When Zn3GeO4 (Cm) is calculated with LDA (remark: doubtful: it includes the strain energy of another functional's geometry), the enthalpy of formation is -1.44 eV/atom.
We ran PET-OMat-S (machine-learned potential) on molybdenum hafnium phosphide (MoHfP2) (P-3m1) (+2.4% uniaxial strain along [11-20]) and found that its strain energy is 4.431 meV/atom and its tension-positive uniaxial stress is 3.577 GPa.